First-principles data

With OFR2, we obtain for AsPPd10Pt2 (I4/mmm) (remark: doubtful: it includes the strain energy of another functional's geometry) an energy of mixing from PtPd5As and PtPd5P in the P4/mmm structure of 3.007 meV/atom.